Calculated properties

We ran rev-vdW-DF2 on the band of the bend of OH bonded to Hf (one mode per cell) at the reacting site before the step O-H* + Ru(EtCp)(dmpd) → O-Ru(EtCp)* + Hdmpd (dmpd = 2,4-dimethylpentadienyl) on hydroxylated (-111) face of monoclinic-phase HfO<sub>2</sub> with singly coordinated OH at 2.3 nm⁻² and bridging OH at 2.3 nm⁻² (cell covering 1.3 square nanometres) (remark: not checked against measurements) and found that its surface-normal component of the infrared intensity per cell is 24 km/mol.
When an O atom (bonded to 3 In and 1 Ga; to 4 In and 1 Ga without the defect; 3.13 Å from the defect) at interstitial H (charge -1; as H on metal; nearest metals In at 1.8 Å, In at 1.9 Å, In at 2.9 Å, In at 3.0 Å and Ga at 3.7 Å) in amorphous indium-gallium oxide (2:1 In:Ga) is calculated with r2SCAN meta-GGA (remark: such values missed their lab check; a learned potential made the glass; usually not the lowest form at this charge), the ¹⁷O quadrupolar coupling constant C_Q is 1.96 MHz and the asymmetry parameter of the nuclear quadrupole interaction is 0.80.
We ran PBEsol on HSE06 geometries on the model's 51 O atoms bonded to three Al in the amorphous Al2O3 in a stack of a-HfO<sub>2</sub>-coated a-Al<sub>2</sub>O<sub>3</sub> (remark: atoms' shifts narrowly missed their lab check; one small model of the interface) and found that its average O 1s binding-energy shift in the initial-state approximation, referenced to the mean of the oxygen atoms inside the amorphous Al<sub>2</sub>O<sub>3</sub> is 0.01 eV, its initial-state O 1s XPS shift (minimum, referenced to the average peak position inside the amorphous Al<sub>2</sub>O<sub>3</sub> film) is -0.87 eV and its highest initial-state O 1s CLS from the average line in the interior of the amorphous Al<sub>2</sub>O<sub>3</sub> is 0.81 eV.
We ran LAK on r²SCAN geometries on an In atom (bonded to 6 O at 2.07 to 2.44 Å) in amorphous oxide with a metal composition of In:Ga:Zn = 1:1:2 (undefected host, quenched structure no. 7) (remark: such values missed their lab check, which had only other elements; a learned potential made the glass) and found that its quadrupole coupling constant C_Q of ¹¹⁵In is 243 MHz.
When an N vacancy near the interface of SiO2 on Si3N4 (model 2) (d = 4.9 Å from interface 2 into a-Si<sub>3</sub>N<sub>4</sub>, local coordination 3 × Si) is calculated with HSE06 hybrid DFT (remark: one site in one model; this method missed its lab check), the thermodynamic transition level ε(+1/-1) relative to the valence band maximum of amorphous Si<sub>3</sub>N<sub>4</sub> is 2.38 eV, the E<sub>C</sub> − E<sub>t</sub> (+1/-1, a-Si<sub>3</sub>N<sub>4</sub>) is 2.06 eV, the thermodynamic transition level ε(+1/-1) relative to the valence band maximum of amorphous SiO<sub>2</sub> is 4.99 eV and the E<sub>C</sub> − E<sub>t</sub> (+1/-1, a-SiO<sub>2</sub>) is 2.48 eV.
When the SiF(CH<sub>3</sub>)<sub>3</sub>···Al(CH<sub>3</sub>)<sub>2</sub>F product complex formed by gas-phase ligand exchange between SiF<sub>2</sub>(CH<sub>3</sub>)<sub>2</sub> and Al(CH<sub>3</sub>)<sub>3</sub> (spin multiplicity 1) is calculated with r²SCAN-D4//ωB97X-D3(BJ) (remark: not checked against measurements), the ΔH_298 with respect to the isolated reactants is -111.2 kJ mol⁻¹.
When interstitial Ru in Al8SbAs7 [F-43m] (an ordered alloy) is calculated with DD-RSH-CAM (remark: a lower state may be missing; this method missed its lab check on levels), the FWHM at 300 K of the luminescence from electron capture by a centre of charge +1 is 0.23 eV.
We ran TASK on interstitial H near the interfaces of HfO<sub>2</sub> over SiO<sub>2</sub> on Si(001) (lower Si(001)/a-SiO<sub>2</sub> interface 4, 0.5 Å into the SiO<sub>2</sub>, coordinated to 1 O at q = +1, to 1 Si at q = -1) (remark: one site in one model; a metastable level in HSE06; its rebonding leaves an atom further out short of a bond; its depth differs with its charge; the same calculation in HSE06 missed its lab check) and found that its thermodynamic transition level ε(+1/0) relative to the Si valence band maximum is 0.75 eV.
We ran rev-vdW-DF2//r²SCAN+rVV10 on the ligand transfer F* + Zn(C2H5)2 → C2H5* + ZnF(C2H5), which hands C2H5 to a top Zr atom (originally bonded to 6 F) on β-ZrF4(-111) (1.80 nm² cell) (remark: r2SCAN+rVV10 missed its lab check on barriers; a lower path may exist) and found that its activation energy from the adsorbed state is 0.51 eV, its E<sub>TS</sub> − E<sub>separated</sub> reactants is 0.05 eV and its reverse barrier height referenced to the adsorbed products is 0.02 eV.
When a Hf atom (bonded to 4 O, and to 2 O of the surface) of intact adsorbed Hf(OMe)4 on surface-hydroxylated anatase TiO<sub>2</sub>(001) (4.7 OH_t/nm²) (at a coverage of 0.78/nm²) is calculated with r²SCAN on r²SCAN+rVV10 geometries (remark: the real surface's full reconstruction is left out), the net Bader charge of the hafnium atom in the ground state is 2.63 e, the Bader charge of Hf with the core hole (hole charge included) is 2.77 e and the screening electrons gained by the adsorbate with the core hole (Bader count, which overstates charge transfer) is 0.39.
We ran r2SCAN meta-GGA on an In atom (bonded to 5 O; 3.72 Å from the defect) at an O vacancy (charge 0; the missing O was bonded to 1 In and 2 Ga; nearest metals Ga at 1.5 Å, In at 1.9 Å, Ga at 2.2 Å, Ga at 3.4 Å and Ga at 3.5 Å) in amorphous In-Ga-Zn oxide (In:Ga:Zn = 3:2:1) (remark: not checked against measurements; a learned potential made the glass; with the core hole its sign may differ) and found that its In 1s binding energy shift in the initial-state approximation, relative to the In mean in the pristine film is 0.12 eV and its In 1s BE shift (initial state only, same atom, defective minus pristine) is 0.01 eV.
We ran r²SCAN-D4//ωB97X-D3(BJ) on the gas-phase dissociative ionization e⁻ + TePhCl → TeCl⁺ + Ph + 2 e⁻ (remark: not checked against measurements) and found that its minimum energy thermochemically required for the reaction at 0 K is 11.27 eV.